Crystal, Space group, Case, Theory, Remark, Result, experiment
monoclinic Ba3Zn2O5, C2/c, -, r²SCAN, -, formation energy from the elements -2.36 eV per atom, -
cubic Ba2Ga4Ge13, Fd-3m, spin-restricted, r²SCAN, -, bulk modulus K 60 GPa, -
OsSbSe, P21, -, r2SCAN+rVV10, -, bulk modulus K 145 GPa, -
tetragonal BaYZrPdAu, I4mm, -, r²SCAN, -, volumetric mass density 8.07 g/cm3; energy above the convex hull of competing phases 186 meV atom⁻¹; cohesive energy 4.38 eV per atom; D(EF) 0.78 per eV per atom, -
LaMgTiN3, Imm2, -, r²SCAN, -, mean atomic volume 12.8 Å^3/atom, -
tetragonal Ba3La2Sb4, I4/mmm, -, r²SCAN, the magnetic order is undecided, maximum magnetic moment on an individual atom 0.09 μB; μ_0M_s 0.02 T; Fermi-level spin polarization magnitude 41 %, -
tetragonal Mg3As2, P42/nmc, -, r²SCAN, -, volumetric mass density 3.10 g/cm3; cohesive energy 2.92 eV per atom, Mg3As2 (phase not stated): density 3.15 g/cm³ (298 K)
rhombohedral Al2Se3, R-3c, -, derived from r2SCAN and from the RPA on formation and cohesion (on r2SCAN's orbitals), -, formation energy difference (RPA − DFT) -0.09 eV per atom, -
orthorhombic TiS2, Pnma, -, r²SCAN, -, "calculated smallest direct band-gap energy Eg,dir 0.45 eV", -
monoclinic Zn2Au2O3, C2/c, -, r²SCAN, -, net spin moment 0.00 μ_B/atom, -
triclinic RbIn3Al4Se8, P1, -, HSE06, -, calculated E_gap 1.91 eV, -
Ti2Co2NiCuInSn, Pmm2, -, PBEsol, -, volumetric mass density 8.53 g/cm3; energy above the convex hull of competing phases 39 meV atom⁻¹; D(EF) 0.54 per eV per atom, -
trigonal MnFeSc2O6, P31m, -, r²SCAN, -, formation energy from the elements -2.87 eV per atom, -
orthorhombic BiFe2O5, Pbam, -, r2SCAN+U, -, formation energy from the elements -1.47 eV per atom, -
hexagonal Zr2Te5, P63/mmc, -, r2SCAN+rVV10, -, net spin moment 0.00 μ_B/atom, -
orthorhombic RuNb2O6, Pbcn, -, r²SCAN, -, formation energy from the elements -2.44 eV per atom, -
Li4AgNiO3, P4/mmm, -, r²SCAN, -, formation energy from the elements -1.42 eV per atom, -
hexagonal TlOsO3, P63/mmc, -, r²SCAN, -, modulus of rigidity 51 GPa; Young's modulus 133 GPa, -
orthorhombic SrAgAl, Cmcm, -, r²SCAN, -, net spin moment 0.00 μ_B/atom, -
Rb4MoS5, P21, start: HSE06, derived from G₀W₀@HSE06, -, G0W0 correction to the HSE06 band gap 0.88 eV, -
monoclinic SbBr3Cl4, C2/m, -, optB86b-vdW, -, formation energy from the elements -0.53 eV per atom, -
tetragonal LuCo4Ge2(3 1 0), P42/mnm, -, r²SCAN, -, surface energy per unit area 1.69 J/m², -
orthorhombic Be15SiB2C6, Imm2, -, r²SCAN, -, net spin moment 0.00 μ_B/atom, -
CsZr3F13, P-3m1, -, r²SCAN, -, mean atomic volume 15.6 Å^3/atom, -
rhombohedral HfNbFe3Cu, R3m, -, r²SCAN, -, calculated E_gap 0.00 eV, -
rhombohedral ZnBe3MoN4, R3m, -, r²SCAN, -, modulus of rigidity 140 GPa; Young's modulus 351 GPa, -
tetragonal Mn2Co4Ga, P4mm, -, r²SCAN, -, net spin moment 1.69 μ_B/atom, -
monoclinic Fe2NbSb, P21/c, -, r2SCAN+rVV10, -, "maximum magnetic moment on an individual atom 2.85 μB; μ_0M_s 0.00 T; Fermi-level spin polarization magnitude 0.00 %; lowest energy among non-FM spin configurations, referenced to FM -76 meV per magnetic atom", -
triclinic LaMnRhO4, P-1, -, r2SCAN+U, the magnetic order is undecided, net spin moment 0.56 μ_B/atom, -
orthorhombic Ge2Te, Cmcm, -, r²SCAN, -, formation energy from the elements 0.00 eV per atom, -
Y2CoSe, Cmcm, (010) surface, r²SCAN, -, surface energy per unit area 0.48 J/m², -
HfTa2C2, R-3m, (01-15) surface, r²SCAN, -, vacuum work function 4.12 eV, -